| Formula | Case | Theory | Remark | Result |
|---|---|---|---|---|
| bare Ru(0001) surface | reaction Ru(tmm)(CO)3 → C7H5O3Ru* + H* (by C-H scission; Ru(tmm)(CO)3 = tricarbonyl(trimethylenemethane)ruthenium) at a full inhibitor layer of methanesulfonic acid (bound by MeSO3H → CH3SO3* + ½ H2; 5.7 per nm²), less one molecule per cell,, simulation cell cross-section 1.57 nm² | rev-vdW-DF2//r2SCAN+rVV10 | not checked against measurements; the inhibitors move aside, over an unknown barrier | transition-state energy relative to the separated reactants 1.94 eV; activation barrier from the adsorbed state 2.49 eV; ΔETS, inhibited minus uninhibited surface, each at its best site 4.98 eV; energy of the adsorbed products relative to the separated reactants 1.51 eV |
| a-SiO₂ with a surface OH coverage of 4.1 per nm² | reaction [C2F3O2]* + Ru(EtCp)2 → EtCp* + [C2F3O2]Ru(EtCp) (Ru(EtCp)2 = bis(ethylcyclopentadienyl)ruthenium) at a full inhibitor layer of CF3COOH (bound by CF3COOH + OH* → C2O2F3* + H2O; 3.4 per nm²), less one molecule per cell,, simulation cell cross-section 1.45 nm² | ωB97M-V//r2SCAN+rVV10 | not checked against measurements; a higher saddle may lie on the way; from a constrained structure, not a true saddle; one patch of a glass that a learned potential made; the slab has a lower form | transition-state energy relative to the separated reactants 1.74 eV; activation barrier from the adsorbed state 2.67 eV |
| bare W(110) surface | reaction Hf(NEtMe)4 → C12H31HfN4* + H* (by C-H scission; Hf(NEtMe)4 = tetrakis(ethylmethylamido)hafnium) at a full inhibitor layer of trimethoxy(propyl)silane (bound by Si(nPr)(OMe)3 → SiC5H13O2* + CH2O* + ½ H2; 2.0 per nm²), less one molecule per cell,, simulation cell cross-section 1.48 nm² | rev-vdW-DF2//r2SCAN+rVV10 | not checked against measurements; an unconfirmed saddle; the reference layer relaxed to a lower form | transition-state energy relative to the separated reactants -0.55 eV; activation barrier from the adsorbed state 0.62 eV; ΔETS, inhibited minus uninhibited surface, each at its best site 2.27 eV |
| a-HfO₂ with a surface OH coverage of 6.7 per nm² | reaction O-H* + Hf(NEtMe)4 → O-Hf(NEtMe)3* + HNEtMe (Hf(NEtMe)4 = tetrakis(ethylmethylamido)hafnium) at a full inhibitor layer of acetylacetone (enol) (bound by Hacac + OH* → C5H7O2* + H2O; 3.3 per nm²), simulation cell cross-section 1.19 nm² | rev-vdW-DF2//r2SCAN+rVV10 | not checked against measurements; a surface atom is drawn up, over an unknown barrier; an unconfirmed saddle; one patch of a glass that a learned potential made | transition-state energy relative to the separated reactants 1.39 eV; ΔETS, inhibited minus uninhibited surface, each at its best site 3.15 eV |
| a-Al₂O₃ with a surface OH coverage of 7.2 per nm² | reaction O-H* + Hf(MeCp)2Me(OMe) → O-Hf(MeCp)2Me* + MeOH (Hf(MeCp)2Me(OMe) = methoxo(methyl)bis(methylcyclopentadienyl)hafnium), simulation cell cross-section 2.22 nm² | optB88-vdW//r2SCAN+rVV10 | r2SCAN+rVV10 missed its lab check on barriers; a lower path may exist; one patch of a glass that a learned potential made; the slab has a lower form | transition-state energy relative to the separated reactants -0.88 eV |
| amorphous Si₃N₄, surface groups: 4.3 NH₂/nm² + 4.3 NH/nm² | reaction N-H* + Ru(EtCp)(dmpd) → N-Ru(dmpd)* + EtCpH (Ru(EtCp)(dmpd) = (2,4-dimethylpentadienyl)(ethylcyclopentadienyl)ruthenium) at a full inhibitor layer of acetic acid (bound by AcOH + NH2* → C2H3O2* + NH3; 4.3 per nm²), less one molecule per cell,, simulation cell cross-section 1.16 nm² | r2SCAN+rVV10 | not checked against measurements; a spectator ligand has slipped on or left its metal; its edge-sharing tetrahedra may be unusually reactive; one patch of a glass that a learned potential made; the slab has a lower form | transition-state energy relative to the separated reactants 2.08 eV; activation barrier from the adsorbed state 3.09 eV; ΔETS, inhibited minus uninhibited surface, each at its best site 0.98 eV; energy of the adsorbed products relative to the separated reactants 1.60 eV |